Relaxed structures from a DFT study of these cases:
- a 2-atom Nb cluster on TiN(111), with a full layer of NH in the places of the next N
- a single Nb adatom on TiN(111), with a full layer of NH in the places of the next N
- a 3-atom Nb cluster on TiN(111), with a full layer of NH in the places of the next N
- a 4-atom Nb cluster on TiN(111), with a full layer of NH in the places of the next N
- a 5-atom Nb cluster on TiN(111), with a full layer of NH in the places of the next N
- a 6-atom Nb cluster on TiN(111), with a full layer of NH in the places of the next N

They can include metastable forms and reference structures, such as a clean host or a free molecule. Learned potentials proposed many of the starting structures, and made any amorphous part.

A slab (H12N48Nb5O12Ti48), relaxed in r2SCAN+rVV10 with the first 48 atoms held:
125
Lattice="10.3475 0 0 -5.1737 8.9612 0 0 0 28.9" pbc="T T F"
O 1.725 0 2
O 6.898 0 2
O -0.862 1.494 2
O 4.311 1.494 2
O 1.725 2.987 2
O 6.898 2.987 2
O -0.862 4.481 2
O 4.311 4.481 2
O -3.449 5.974 2
O 1.725 5.974 2
O -0.862 7.468 2
O 4.311 7.468 2
Ti 3.449 0 2.95
Ti 8.623 0 2.95
Ti 0.862 1.494 2.95
Ti 6.036 1.494 2.95
Ti -1.725 2.987 2.95
Ti 3.449 2.987 2.95
Ti 0.862 4.481 2.95
Ti 6.036 4.481 2.95
Ti -1.725 5.974 2.95
Ti 3.449 5.974 2.95
Ti -4.312 7.468 2.95
Ti 0.862 7.468 2.95
N 0 0 4.17
N 5.174 0 4.17
N 2.587 1.494 4.17
N 7.761 1.494 4.17
N 0 2.987 4.17
N 5.174 2.987 4.17
N -2.587 4.481 4.17
N 2.587 4.481 4.17
N 0 5.974 4.17
N 5.174 5.974 4.17
N -2.587 7.468 4.17
N 2.587 7.468 4.17
Ti 1.725 0 5.389
Ti 6.898 0 5.389
Ti -0.862 1.494 5.389
Ti 4.311 1.494 5.389
Ti 1.725 2.987 5.389
Ti 6.898 2.987 5.389
Ti -0.862 4.481 5.389
Ti 4.311 4.481 5.389
Ti -3.449 5.974 5.389
Ti 1.725 5.974 5.389
Ti -0.862 7.468 5.389
Ti 4.311 7.468 5.389
N 3.464 0 6.61
N 8.623 0 6.619
N 0.862 1.499 6.621
N 6.033 1.502 6.611
N 3.448 2.993 6.612
N 8.616 2.993 6.615
N 0.864 4.478 6.615
N 6.038 4.483 6.615
N -1.726 5.968 6.612
N 3.443 5.968 6.615
N 0.86 7.46 6.611
N 6.035 7.462 6.621
Ti 0.002 0 7.825
Ti 2.609 1.496 7.796
Ti 7.751 1.496 7.827
Ti -0.017 3.001 7.839
Ti 5.169 3.005 7.827
Ti -0.005 5.957 7.827
Ti 5.157 5.961 7.839
Ti -2.565 7.465 7.796
Ti 2.577 7.466 7.828
Ti 5.211 0 7.858
Ti 2.573 4.464 7.857
Ti 7.747 4.497 7.857
N 1.72 0 9.013
N 6.916 0 9.039
N 4.319 1.479 9.043
N 9.468 1.503 9.043
N -0.855 7.483 9.043
N 4.294 7.458 9.043
N 1.715 2.97 9.064
N 6.908 3.008 9.065
N -0.866 4.504 9.054
N 4.308 4.457 9.054
N -3.459 5.992 9.064
N 1.735 5.954 9.065
Ti 8.591 0 10.194
Ti 0.857 1.532 10.238
Ti 6.042 1.482 10.231
Ti 6.03 7.43 10.238
Ti 0.868 7.48 10.23
Ti 3.413 0 10.305
Ti 3.493 2.939 10.259
Ti -1.683 3.039 10.302
Ti 0.806 4.505 10.31
Ti 5.98 4.457 10.311
Ti 3.49 5.923 10.302
Ti -1.681 6.022 10.259
N 5.223 0 11.35
N 0.035 0 11.405
N 2.607 1.461 11.448
N 5.184 2.953 11.383
N 0.01 6.009 11.383
N -2.567 7.501 11.448
N 7.82 1.505 11.487
N -0.051 3.023 11.485
N 2.556 4.391 11.512
N -2.617 4.57 11.512
N 5.122 5.938 11.485
N 2.646 7.457 11.487
H 7.148 1.359 12.249
H 1.975 7.604 12.249
H 5.112 0 12.361
H 5.143 2.899 12.398
H -2.252 4.109 12.357
H 2.92 4.854 12.357
H -0.031 6.063 12.398
Nb 1.617 2.797 12.614
Nb -3.557 6.165 12.614
Nb 1.798 0 12.734
Nb -0.758 1.37 12.728
Nb 4.416 7.591 12.728
H 8.719 0 13.85
H 2.288 1.458 13.956
H 0.238 2.474 14.008
H 5.414 6.49 14.009
H -2.884 7.505 13.956

A slab (H12N48Nb5O12Ti48), relaxed in r2SCAN+rVV10 with the first 48 atoms held:
125
Lattice="10.3475 0 0 -5.1737 8.9612 0 0 0 28.9" pbc="T T F"
O 1.725 0 2
O 6.898 0 2
O -0.862 1.494 2
O 4.311 1.494 2
O 1.725 2.987 2
O 6.898 2.987 2
O -0.862 4.481 2
O 4.311 4.481 2
O -3.449 5.974 2
O 1.725 5.974 2
O -0.862 7.468 2
O 4.311 7.468 2
Ti 3.449 0 2.95
Ti 8.623 0 2.95
Ti 0.862 1.494 2.95
Ti 6.036 1.494 2.95
Ti -1.725 2.987 2.95
Ti 3.449 2.987 2.95
Ti 0.862 4.481 2.95
Ti 6.036 4.481 2.95
Ti -1.725 5.974 2.95
Ti 3.449 5.974 2.95
Ti -4.312 7.468 2.95
Ti 0.862 7.468 2.95
N 0 0 4.17
N 5.174 0 4.17
N 2.587 1.494 4.17
N 7.761 1.494 4.17
N 0 2.987 4.17
N 5.174 2.987 4.17
N -2.587 4.481 4.17
N 2.587 4.481 4.17
N 0 5.974 4.17
N 5.174 5.974 4.17
N -2.587 7.468 4.17
N 2.587 7.468 4.17
Ti 1.725 0 5.389
Ti 6.898 0 5.389
Ti -0.862 1.494 5.389
Ti 4.311 1.494 5.389
Ti 1.725 2.987 5.389
Ti 6.898 2.987 5.389
Ti -0.862 4.481 5.389
Ti 4.311 4.481 5.389
Ti -3.449 5.974 5.389
Ti 1.725 5.974 5.389
Ti -0.862 7.468 5.389
Ti 4.311 7.468 5.389
N 8.622 0.007 6.626
N 0.855 1.488 6.616
N 6.042 1.489 6.616
N -1.723 2.993 6.622
N 3.444 2.979 6.612
N 0.855 4.483 6.616
N 6.043 4.485 6.615
N -1.719 5.977 6.626
N 3.45 5.982 6.615
N 0.866 7.472 6.622
N 6.035 7.466 6.613
N -1.725 8.952 6.616
Ti 5.164 0.001 7.838
Ti 0.006 2.979 7.838
Ti 5.173 2.984 7.796
Ti 2.585 4.479 7.796
Ti 5.174 5.974 7.812
Ti -2.591 7.465 7.84
Ti 5.174 8.956 7.84
Ti 2.574 1.471 7.855
Ti 7.766 1.507 7.863
Ti -2.576 4.484 7.877
Ti 0.009 5.986 7.863
Ti 2.584 7.479 7.877
N 4.305 1.462 9.024
N 1.7 2.966 9.024
N 6.886 3.003 9.03
N 4.3 4.461 9.033
N -3.444 5.985 9.039
N 1.745 5.971 9.03
N 4.318 7.477 9.039
N -3.458 8.945 9.026
N 6.906 0.028 9.062
N 9.465 1.517 9.08
N -0.842 4.501 9.062
N -0.832 7.463 9.08
Ti 6 1.505 10.205
Ti 3.404 2.909 10.174
Ti 0.89 4.455 10.205
Ti 5.993 4.497 10.227
Ti 3.484 5.945 10.227
Ti 6.022 7.444 10.167
Ti 8.622 0.015 10.327
Ti 0.822 1.476 10.282
Ti -1.708 3.109 10.347
Ti -1.712 5.981 10.327
Ti 0.959 7.543 10.347
Ti -1.72 8.917 10.282
N 5.168 0.078 11.337
N 0.07 3.021 11.337
N 2.586 1.493 11.487
N 7.705 1.672 11.494
N 5.079 2.954 11.495
N 2.606 4.382 11.494
N 5.139 5.914 11.465
N 0.182 6.015 11.494
N -0.228 0.394 11.916
N -2.036 4.502 11.934
N -2.132 7.468 11.916
N 2.329 7.955 11.934
H 7.928 1.115 12.323
H -0.412 5.93 12.323
H 5.139 0.193 12.35
H 2.798 1.861 12.446
H 4.53 2.787 12.366
H 0.185 3.054 12.35
H 2.737 3.824 12.366
H -0.508 1.2 12.51
Nb 6.769 3.236 12.48
Nb 6.846 5.941 12.488
Nb 2.005 5.987 12.479
Nb 4.309 7.406 12.488
H -1.294 7.628 12.51
Nb -3.503 8.869 12.532
H -1.236 4.403 12.583
H 1.844 8.599 12.582
H 5.978 7.368 13.648

A slab (H12N48Nb5O12Ti48, net moment 0.7 μB), relaxed in RPBE with the first 48 atoms held:
125
Lattice="10.3475 0 0 -5.1737 8.9612 0 0 0 28.9" pbc="T T F"
O 1.725 0 2
O 6.898 0 2
O -0.862 1.494 2
O 4.311 1.494 2
O 1.725 2.987 2
O 6.898 2.987 2
O -0.862 4.481 2
O 4.311 4.481 2
O -3.449 5.974 2
O 1.725 5.974 2
O -0.862 7.468 2
O 4.311 7.468 2
Ti 3.449 0 2.95
Ti 8.623 0 2.95
Ti 0.862 1.494 2.95
Ti 6.036 1.494 2.95
Ti -1.725 2.987 2.95
Ti 3.449 2.987 2.95
Ti 0.862 4.481 2.95
Ti 6.036 4.481 2.95
Ti -1.725 5.974 2.95
Ti 3.449 5.974 2.95
Ti -4.312 7.468 2.95
Ti 0.862 7.468 2.95
N 0 0 4.17
N 5.174 0 4.17
N 2.587 1.494 4.17
N 7.761 1.494 4.17
N 0 2.987 4.17
N 5.174 2.987 4.17
N -2.587 4.481 4.17
N 2.587 4.481 4.17
N 0 5.974 4.17
N 5.174 5.974 4.17
N -2.587 7.468 4.17
N 2.587 7.468 4.17
Ti 1.725 0 5.389
Ti 6.898 0 5.389
Ti -0.862 1.494 5.389
Ti 4.311 1.494 5.389
Ti 1.725 2.987 5.389
Ti 6.898 2.987 5.389
Ti -0.862 4.481 5.389
Ti 4.311 4.481 5.389
Ti -3.449 5.974 5.389
Ti 1.725 5.974 5.389
Ti -0.862 7.468 5.389
Ti 4.311 7.468 5.389
N 3.452 0.004 6.644
N 0.859 1.487 6.648
N 6.033 1.5 6.648
N -1.724 2.99 6.639
N -1.717 5.975 6.642
N 0.871 7.476 6.647
N 8.617 0 6.653
N 3.443 2.985 6.654
N 0.863 4.478 6.651
N 6.033 4.485 6.651
N 3.448 5.975 6.654
N 6.038 7.459 6.653
Ti 5.174 0.014 7.899
Ti 2.57 1.479 7.906
Ti 7.749 1.524 7.885
Ti -0.008 2.966 7.896
Ti 5.161 2.992 7.901
Ti -2.574 4.486 7.88
Ti 2.584 4.479 7.911
Ti 0.024 5.989 7.891
Ti 5.156 5.962 7.919
Ti -2.557 7.469 7.881
Ti 2.599 7.466 7.932
Ti 5.166 8.945 7.887
N 1.732 0.002 9.095
N -0.855 1.498 9.116
N 4.306 1.488 9.123
N 1.72 2.967 9.126
N 6.89 3.001 9.12
N -0.867 4.488 9.098
N -3.455 5.984 9.13
N 1.751 5.981 9.145
N -0.854 7.478 9.11
N 1.723 8.953 9.136
N 4.284 4.483 9.174
N 4.326 7.462 9.175
Ti 8.647 0.069 10.302
Ti 6.054 1.477 10.337
Ti 0.827 4.496 10.265
Ti -1.727 5.96 10.3
Ti -4.265 7.514 10.282
Ti 0.843 1.51 10.391
Ti 3.467 2.966 10.358
Ti 8.609 3 10.353
Ti 6.051 4.413 10.362
Ti 3.429 5.987 10.402
Ti 0.793 7.433 10.37
Ti -1.683 8.957 10.353
N 5.187 0.022 11.504
N 7.73 1.505 11.491
N -0.008 3.018 11.487
N -2.573 4.493 11.494
N 5.157 3.077 11.644
N 2.56 4.356 11.609
N 0.088 5.967 11.641
N 5.235 5.992 11.629
N 2.574 1.435 11.721
N -2.498 7.388 11.681
N 2.52 7.553 11.671
H 6.215 6.258 11.942
H 2.265 8.541 11.94
N 10.123 0.167 11.95
H 1.669 3.921 11.972
H 2.997 2.039 12.448
H 5.327 2.426 12.422
H -0.409 5.471 12.389
H -1.908 6.945 12.413
H 5.18 0.035 12.533
H 9.65 0.906 12.507
H 7.709 1.59 12.514
H -0.12 3.071 12.504
H -2.488 4.456 12.519
Nb -3.531 8.799 12.607
Nb 4.165 7.197 13.116
Nb 5.251 4.854 13.414
Nb 1.596 6.738 13.384
Nb 2.902 4.699 13.693

A slab (H12N48Nb5O12Ti48, net moment 0.6 μB), relaxed in PBEsol with the first 48 atoms held:
125
Lattice="10.3475 0 0 -5.1737 8.9612 0 0 0 28.9" pbc="T T F"
O 1.725 0 2
O 6.898 0 2
O -0.862 1.494 2
O 4.311 1.494 2
O 1.725 2.987 2
O 6.898 2.987 2
O -0.862 4.481 2
O 4.311 4.481 2
O -3.449 5.974 2
O 1.725 5.974 2
O -0.862 7.468 2
O 4.311 7.468 2
Ti 3.449 0 2.95
Ti 8.623 0 2.95
Ti 0.862 1.494 2.95
Ti 6.036 1.494 2.95
Ti -1.725 2.987 2.95
Ti 3.449 2.987 2.95
Ti 0.862 4.481 2.95
Ti 6.036 4.481 2.95
Ti -1.725 5.974 2.95
Ti 3.449 5.974 2.95
Ti -4.312 7.468 2.95
Ti 0.862 7.468 2.95
N 0 0 4.17
N 5.174 0 4.17
N 2.587 1.494 4.17
N 7.761 1.494 4.17
N 0 2.987 4.17
N 5.174 2.987 4.17
N -2.587 4.481 4.17
N 2.587 4.481 4.17
N 0 5.974 4.17
N 5.174 5.974 4.17
N -2.587 7.468 4.17
N 2.587 7.468 4.17
Ti 1.725 0 5.389
Ti 6.898 0 5.389
Ti -0.862 1.494 5.389
Ti 4.311 1.494 5.389
Ti 1.725 2.987 5.389
Ti 6.898 2.987 5.389
Ti -0.862 4.481 5.389
Ti 4.311 4.481 5.389
Ti -3.449 5.974 5.389
Ti 1.725 5.974 5.389
Ti -0.862 7.468 5.389
Ti 4.311 7.468 5.389
N 3.45 0.003 6.599
N 8.615 0 6.607
N 0.861 1.489 6.602
N 6.032 1.496 6.601
N -1.724 2.989 6.593
N 3.447 2.986 6.609
N 0.863 4.478 6.605
N 6.035 4.485 6.608
N -1.722 5.973 6.6
N 3.451 5.975 6.61
N 0.864 7.475 6.6
N 6.037 7.46 6.609
Ti 5.172 0.014 7.829
Ti 2.575 1.481 7.826
Ti 7.748 1.527 7.804
Ti -0.011 2.972 7.819
Ti 5.167 2.987 7.82
Ti -2.571 4.478 7.811
Ti 2.587 4.48 7.832
Ti 0.014 5.985 7.813
Ti 5.16 5.963 7.841
Ti -2.565 7.47 7.807
Ti 2.584 7.458 7.836
Ti 5.165 8.95 7.805
N 1.733 0.004 8.991
N -0.855 1.502 9.005
N 4.313 1.484 9.014
N 1.72 2.97 9.01
N 6.894 2.998 9.016
N -0.876 4.488 9
N -3.453 5.989 9.026
N 1.752 5.979 9.04
N -0.855 7.475 9.004
N 1.721 8.955 9.02
N 4.285 4.484 9.066
N 4.316 7.448 9.059
Ti 8.635 0.05 10.134
Ti 0.823 4.489 10.121
Ti 0.858 1.507 10.237
Ti 6.056 1.482 10.201
Ti 3.468 2.949 10.207
Ti 8.613 2.992 10.227
Ti 6.057 4.421 10.214
Ti -1.736 5.968 10.171
Ti 0.798 7.44 10.225
Ti -4.279 7.54 10.191
Ti -1.677 8.955 10.222
Ti 3.421 5.981 10.308
N 7.751 1.488 11.347
N 0.002 3.002 11.338
N -2.566 4.499 11.342
N 5.194 0.026 11.351
N 2.524 4.319 11.395
N 5.277 5.982 11.42
N 2.585 1.453 11.52
N 5.149 3.095 11.506
N 0.114 5.971 11.508
N -2.498 7.396 11.504
N 2.522 7.603 11.473
N 10.189 0.088 11.647
H 2.241 8.608 11.741
H 1.655 3.821 11.777
H 6.258 6.249 11.801
H 9.587 0.835 12.072
H 5.334 2.365 12.217
H -0.451 5.409 12.165
H -1.931 6.918 12.246
H 2.992 2.055 12.271
H 5.19 0.023 12.388
H 7.694 1.558 12.376
H -0.113 3.051 12.36
H -2.516 4.46 12.375
Nb -3.499 8.819 12.419
Nb 4.199 7.203 12.793
Nb 5.216 4.787 13.108
Nb 1.548 6.751 13.071
Nb 2.877 4.76 13.396

A slab (H12N48Nb5O12Ti48), relaxed in RPBE with the first 48 atoms held:
125
Lattice="10.3475 0 0 -5.1737 8.9612 0 0 0 28.9" pbc="T T F"
O 1.725 0 2
O 6.898 0 2
O -0.862 1.494 2
O 4.311 1.494 2
O 1.725 2.987 2
O 6.898 2.987 2
O -0.862 4.481 2
O 4.311 4.481 2
O -3.449 5.974 2
O 1.725 5.974 2
O -0.862 7.468 2
O 4.311 7.468 2
Ti 3.449 0 2.95
Ti 8.623 0 2.95
Ti 0.862 1.494 2.95
Ti 6.036 1.494 2.95
Ti -1.725 2.987 2.95
Ti 3.449 2.987 2.95
Ti 0.862 4.481 2.95
Ti 6.036 4.481 2.95
Ti -1.725 5.974 2.95
Ti 3.449 5.974 2.95
Ti -4.312 7.468 2.95
Ti 0.862 7.468 2.95
N 0 0 4.17
N 5.174 0 4.17
N 2.587 1.494 4.17
N 7.761 1.494 4.17
N 0 2.987 4.17
N 5.174 2.987 4.17
N -2.587 4.481 4.17
N 2.587 4.481 4.17
N 0 5.974 4.17
N 5.174 5.974 4.17
N -2.587 7.468 4.17
N 2.587 7.468 4.17
Ti 1.725 0 5.389
Ti 6.898 0 5.389
Ti -0.862 1.494 5.389
Ti 4.311 1.494 5.389
Ti 1.725 2.987 5.389
Ti 6.898 2.987 5.389
Ti -0.862 4.481 5.389
Ti 4.311 4.481 5.389
Ti -3.449 5.974 5.389
Ti 1.725 5.974 5.389
Ti -0.862 7.468 5.389
Ti 4.311 7.468 5.389
N 0.851 1.494 6.646
N 6.038 1.496 6.642
N 3.441 2.979 6.648
N 8.615 2.996 6.648
N 0.864 4.479 6.642
N 6.025 4.481 6.646
N -1.723 5.976 6.639
N 0.884 7.468 6.648
N -1.723 8.96 6.639
N 8.627 0.006 6.65
N 3.454 5.969 6.65
N 6.033 7.468 6.654
Ti -0.006 0.013 7.916
Ti 5.182 0 7.868
Ti 2.557 1.463 7.908
Ti 7.759 1.494 7.889
Ti -0.007 2.997 7.894
Ti 5.167 2.978 7.894
Ti 2.585 4.481 7.889
Ti 7.73 4.511 7.908
Ti 0.008 5.975 7.868
Ti 5.167 5.961 7.916
Ti -2.569 7.468 7.881
Ti 2.643 7.468 7.928
N 6.926 0.002 9.125
N 4.306 1.482 9.103
N 9.476 1.504 9.146
N 1.702 2.971 9.124
N 6.876 3.003 9.124
N -0.868 4.492 9.103
N 4.302 4.471 9.146
N 1.752 5.972 9.125
N 6.889 5.985 9.129
N -0.84 7.468 9.103
N 4.342 7.468 9.146
N -3.459 8.951 9.129
Ti -4.267 7.468 10.23
Ti 3.483 0.022 10.311
Ti 3.421 2.978 10.324
Ti 8.595 2.996 10.324
Ti -1.692 5.953 10.311
Ti 0.866 7.468 10.323
Ti 8.638 0.037 10.419
Ti 0.811 1.522 10.429
Ti 6.024 1.488 10.357
Ti 0.85 4.486 10.358
Ti 5.985 4.452 10.429
Ti 3.464 5.937 10.419
N 7.705 1.538 11.469
N 5.138 2.917 11.479
N -0.035 3.057 11.479
N 2.532 4.437 11.469
N 0.015 5.981 11.464
N 0.015 8.954 11.464
N 2.578 1.465 11.646
N -2.596 4.509 11.645
N -2.392 7.468 11.685
N 2.564 7.468 11.653
N -0.234 0.406 12.032
N 4.94 5.568 12.031
H -1.48 7.47 12.204
H 3.04 1.988 12.407
H -2.134 3.987 12.408
H 1.905 7.466 12.45
H 5.17 0.04 12.488
H 7.631 1.553 12.488
H 5.173 2.868 12.5
H -0.001 3.105 12.5
H 2.457 4.422 12.488
H -0.009 5.936 12.489
H 9.656 1.089 12.668
H 4.482 4.885 12.667
Nb 4.392 7.468 12.734
Nb -3.477 6.077 12.806
Nb -3.477 8.858 12.806
Nb -2.604 7.465 15.081
Nb 5.554 7.466 15.13

A slab (H12N48Nb5O12Ti48), relaxed in PBEsol with the first 48 atoms held:
125
Lattice="10.3475 0 0 -5.1737 8.9612 0 0 0 28.9" pbc="T T F"
O 1.725 0 2
O 6.898 0 2
O -0.862 1.494 2
O 4.311 1.494 2
O 1.725 2.987 2
O 6.898 2.987 2
O -0.862 4.481 2
O 4.311 4.481 2
O -3.449 5.974 2
O 1.725 5.974 2
O -0.862 7.468 2
O 4.311 7.468 2
Ti 3.449 0 2.95
Ti 8.623 0 2.95
Ti 0.862 1.494 2.95
Ti 6.036 1.494 2.95
Ti -1.725 2.987 2.95
Ti 3.449 2.987 2.95
Ti 0.862 4.481 2.95
Ti 6.036 4.481 2.95
Ti -1.725 5.974 2.95
Ti 3.449 5.974 2.95
Ti -4.312 7.468 2.95
Ti 0.862 7.468 2.95
N 0 0 4.17
N 5.174 0 4.17
N 2.587 1.494 4.17
N 7.761 1.494 4.17
N 0 2.987 4.17
N 5.174 2.987 4.17
N -2.587 4.481 4.17
N 2.587 4.481 4.17
N 0 5.974 4.17
N 5.174 5.974 4.17
N -2.587 7.468 4.17
N 2.587 7.468 4.17
Ti 1.725 0 5.389
Ti 6.898 0 5.389
Ti -0.862 1.494 5.389
Ti 4.311 1.494 5.389
Ti 1.725 2.987 5.389
Ti 6.898 2.987 5.389
Ti -0.862 4.481 5.389
Ti 4.311 4.481 5.389
Ti -3.449 5.974 5.389
Ti 1.725 5.974 5.389
Ti -0.862 7.468 5.389
Ti 4.311 7.468 5.389
N 8.626 0.006 6.605
N 0.852 1.493 6.601
N 6.037 1.496 6.597
N 3.441 2.978 6.602
N 8.615 2.996 6.602
N 0.864 4.479 6.597
N 6.025 4.482 6.601
N -1.722 5.975 6.595
N 3.452 5.969 6.605
N 0.883 7.468 6.602
N 6.032 7.468 6.608
N -1.722 8.96 6.594
Ti 5.185 0.001 7.797
Ti 10.338 0.012 7.838
Ti 2.559 1.464 7.833
Ti 7.756 1.5 7.814
Ti -0.008 2.997 7.817
Ti 5.167 2.978 7.817
Ti 2.582 4.475 7.815
Ti 7.732 4.51 7.834
Ti 0.011 5.973 7.798
Ti 5.164 5.963 7.839
Ti -2.57 7.468 7.802
Ti 2.64 7.468 7.85
N 6.919 0.004 9.018
N 4.306 1.484 9
N 9.474 1.507 9.033
N 1.702 2.976 9.02
N 6.875 2.999 9.02
N -0.868 4.49 9.001
N 4.301 4.468 9.034
N 1.745 5.97 9.018
N 6.89 5.984 9.021
N -0.837 7.468 8.994
N 4.342 7.468 9.043
N -3.458 8.952 9.02
Ti -4.26 7.468 10.097
Ti 3.491 0.008 10.175
Ti 6.021 1.489 10.226
Ti 3.421 2.978 10.196
Ti 8.595 2.996 10.197
Ti 0.847 4.486 10.229
Ti -1.683 5.966 10.176
Ti 0.868 7.468 10.196
Ti 8.619 0.041 10.257
Ti 0.813 1.533 10.269
Ti 5.986 4.442 10.272
Ti 3.446 5.933 10.259
N 7.71 1.532 11.313
N 5.137 2.927 11.324
N -0.037 3.046 11.325
N 2.537 4.441 11.313
N 0.012 5.983 11.308
N 0.012 8.953 11.306
N 2.58 1.471 11.459
N -2.594 4.504 11.46
N -2.392 7.468 11.495
N 2.561 7.468 11.467
N 10.116 0.384 11.796
N 4.942 5.588 11.802
H 3.067 1.959 12.238
H -2.111 4.013 12.24
H -1.544 7.466 12.157
H 5.155 0.027 12.335
H 7.642 1.528 12.336
H 5.186 2.892 12.349
H 0.018 3.072 12.35
H 2.469 4.444 12.337
H -0.026 5.95 12.336
H 1.911 7.467 12.28
H 9.648 1.074 12.429
H 4.475 4.898 12.437
Nb 4.398 7.467 12.507
Nb -3.486 6.071 12.56
Nb -3.486 8.867 12.559
Nb -2.608 7.47 14.754
Nb 5.577 7.47 14.817

A slab (H12N48Nb6O12Ti48, net moment 1.3 μB), relaxed in r2SCAN+rVV10 with the first 48 atoms held:
126
Lattice="10.3475 0 0 -5.1737 8.9612 0 0 0 28.9" pbc="T T F"
O 1.725 0 2
O 6.898 0 2
O -0.862 1.494 2
O 4.311 1.494 2
O 1.725 2.987 2
O 6.898 2.987 2
O -0.862 4.481 2
O 4.311 4.481 2
O -3.449 5.974 2
O 1.725 5.974 2
O -0.862 7.468 2
O 4.311 7.468 2
Ti 3.449 0 2.95
Ti 8.623 0 2.95
Ti 0.862 1.494 2.95
Ti 6.036 1.494 2.95
Ti -1.725 2.987 2.95
Ti 3.449 2.987 2.95
Ti 0.862 4.481 2.95
Ti 6.036 4.481 2.95
Ti -1.725 5.974 2.95
Ti 3.449 5.974 2.95
Ti -4.312 7.468 2.95
Ti 0.862 7.468 2.95
N 0 0 4.17
N 5.174 0 4.17
N 2.587 1.494 4.17
N 7.761 1.494 4.17
N 0 2.987 4.17
N 5.174 2.987 4.17
N -2.587 4.481 4.17
N 2.587 4.481 4.17
N 0 5.974 4.17
N 5.174 5.974 4.17
N -2.587 7.468 4.17
N 2.587 7.468 4.17
Ti 1.725 0 5.389
Ti 6.898 0 5.389
Ti -0.862 1.494 5.389
Ti 4.311 1.494 5.389
Ti 1.725 2.987 5.389
Ti 6.898 2.987 5.389
Ti -0.862 4.481 5.389
Ti 4.311 4.481 5.389
Ti -3.449 5.974 5.389
Ti 1.725 5.974 5.389
Ti -0.862 7.468 5.389
Ti 4.311 7.468 5.389
N 8.634 0.001 6.615
N 0.868 1.502 6.617
N 6.043 1.491 6.615
N -1.716 2.995 6.614
N 3.439 2.985 6.622
N 0.862 4.49 6.616
N 6.025 4.477 6.608
N -1.728 5.968 6.614
N 3.443 5.978 6.618
N 0.87 7.465 6.616
N 6.031 7.463 6.622
N -1.726 8.954 6.619
Ti 0.029 0.011 7.84
Ti 7.791 1.494 7.835
Ti 5.173 2.978 7.808
Ti 7.726 4.469 7.832
Ti 0.015 8.956 7.84
Ti 2.584 1.462 7.858
Ti 0.014 3.014 7.854
Ti 2.576 4.497 7.85
Ti 5.157 5.948 7.853
Ti -0.015 5.992 7.852
Ti -2.595 7.451 7.858
Ti 2.604 7.486 7.85
N -0.833 1.501 9.05
N 1.727 2.989 9.042
N 6.91 3.004 9.031
N 4.31 4.482 9.034
N 4.293 1.482 9.068
N -0.828 4.49 9.059
N 1.718 5.99 9.069
N 6.884 5.972 9.051
N 4.289 7.448 9.06
N -0.863 7.471 9.055
N -3.458 8.946 9.08
N 1.716 8.956 9.056
Ti 6.086 1.549 10.143
Ti 8.584 0.034 10.241
Ti -1.7 3.007 10.247
Ti 3.437 3.039 10.166
Ti -1.7 5.936 10.207
Ti 5.947 7.468 10.215
Ti -1.752 8.873 10.23
Ti 0.828 1.49 10.259
Ti 6.071 4.503 10.251
Ti 0.844 7.455 10.292
Ti 0.952 4.508 10.368
Ti 3.376 5.946 10.367
N 7.753 1.511 11.369
N -2.583 4.495 11.377
N -0.048 6.017 11.415
N 2.568 7.557 11.395
N 0.018 0.008 11.459
N 2.719 1.386 11.547
N 5.258 2.91 11.545
N 0.012 3.011 11.536
N 5.122 5.965 11.537
N -2.617 7.372 11.585
N 0.012 8.932 11.641
H 3.742 1.664 11.658
H -3.204 6.538 11.777
H 6.098 0.409 11.905
N 2.324 4.954 11.97
H 9.735 0.043 12.268
H 5.952 2.677 12.286
H -0.604 2.833 12.343
H -0.221 5.473 12.282
H 7.779 1.525 12.392
H -2.536 4.408 12.396
H 5.363 6.463 12.416
H 2.789 7.58 12.397
Nb 1.884 2.938 12.531
Nb 4.201 4.292 12.523
H 1.964 5.67 12.645
Nb -3.367 8.92 12.976
Nb 0.311 7.47 13.242
Nb 4.139 0.738 13.416
Nb -1.951 7.097 13.699
